Computed values

With rev-vdW-DF2, we obtain for the band of the O-H stretch of weakly hydrogen-bonded OH bonded to Si (the highest in wavenumber of 3 such; one mode per cell) at the reacting site after the step O-H* + HfCp2Cl2 → O-Hf(C5H5)2Cl* + HCl on OH-terminated α-cristobalite SiO2(101) with 4.9 single Si-OH groups per nm² (simulation cell of 1.6 nm²) (remark: the product may have lower forms) a mean bond length ⟨r⟩ of the stretching bonds of 0.973 angstrom.
With r2SCAN+rVV10, we obtain for the band of the Si-N stretch of NH2 bonded to Si (mixed with the motion of the slab's own bonds; the higher in wavenumber of 2 such; 4 modes per cell) at the reacting site before the step N-H* + SiMe3(NMe2) → N-SiMe3* + HNMe2 on amorphous Si3N4 with surface NH2 (4.3 nm⁻²) and NH (4.3 nm⁻²) (simulation cell of 1.2 nm²) (remark: one small patch, and a learned potential made the glass) a mean bond length ⟨r⟩ of the stretching bonds of 1.727 angstrom, a bond-projected interatomic force constant in Cartesian coordinates of 20.4 eV/Å² and a share of the assigned vibration in the band of 63 %.